Simulation summary

Compound	Symmetry	Case	Method	Remark	Result	experiment
Li<sub>3</sub>Zn	Fm-3m	at the lattice parameters of Li<sub>3</sub>Au	PET-OMat-S (machine-learned potential)	-	bulk elastic modulus 27 GPa	-
MgPbS<sub>2</sub>	P-6m2	-	rev-vdW-DF2	-	mass density 4.120 g/cm³; average nearest-neighbour interatomic distance 2.547 Å; lattice parameter a 4.081 Å; c 16.52 Å; Mg-site bond length averaged over the 3 nearest neighbours 2.371 Å	-
Pt3Cu	Pmmm	at 10 GPa	MEAM (force field)	-	lowest zone-centre optic mode frequency (negative when imaginary) 95.08 cm⁻¹	-
TiO<sub>2</sub>	Fd-3m	-	hybrid DFT (HSE06)	-	calculated band gap 4.96 eV	TiO2 (phase not stated): band gap 3.2 eV (bulk)
Ti<sub>7</sub>V	P-6m2	-	DFT-PBE	-	density of electronic states g(E) within roughly 0.2 eV on either side of the Fermi level 1.377 states/eV per atom	-
In5PAs4	R3m	-	DFT-PBEsol	-	ΔE<sub>f</sub> -0.19 eV/atom	-
WC-type NbN	-	biaxially strained by -2.4% in the (0001) plane, cell otherwise fixed	MACE-MPA-0 (machine-learned potential)	-	lowest zone-centre optic mode frequency (negative when imaginary) 556.8 cm⁻¹	-
CsSr<sub>2</sub>AsI<sub>2</sub>	P-6m2	-	PET-OMAD-S (machine-learned potential)	-	cell volume per atom 39.3 Å^3/atom	-
Hg<sub>3</sub>AsSe<sub>4</sub>I	P6<sub>3</sub>mc	at a pressure of 4.5 GPa	DFT-PBEsol	doubtful: the k-points may have missed a band edge, or a crossing of bands	average electron effective mass 0.14 m_e	-
Ta<sub>3</sub>VO<sub>10</sub>	Pm	-	DFT-PBE	-	directionally averaged hole effective mass (harmonic mean) 3.154 m_e	-
La<sub>2</sub>FeAlO<sub>6</sub>	R-3	+0.5% (0001) biaxial strain	MACE-MPA-0 (machine-learned potential)	-	strain energy 0.643 meV/atom; avg. in-plane stress (+ = tension) 1.717 GPa	-
IrRhNiAl<sub>3</sub>	P3m1	-	DFT-PBEsol	-	density of electronic states g(E) within roughly 0.2 eV on either side of the Fermi level 0.535 states/eV per atom; polarization-averaged intraband plasma energy 5.117 eV; bare in-plane plasma frequency ω<sub>p</sub>,ab 5.192 eV; free-carrier plasma energy in the c direction 4.963 eV; product of resistivity and electron mean free path, averaged over directions 11.58 10⁻¹⁶ Ω m²; in-plane ρ<sub>0</sub> × λ (⊥ c) 11.24 10⁻¹⁶ Ω m²	-